Simulation summary

r2SCAN meta-GGA predicts that the (110) surface of tetragonal Sc5CoAg4 [P4/mmm] (6.9 Å film) has a density of states N(E) averaged over approximately E_F ± 0.2 eV of 0.871 states/eV per atom and a largest local magnetic moment (spin contribution) of 1.370 μ_B.

GFN1-xTB (tight binding) gives neutral V(Ge) (site 2 of 2) in tetragonal germanium [P42/mnm] (48-atom cell, from the pure elements) a defect formation enthalpy ΔH_f of 1.3 eV.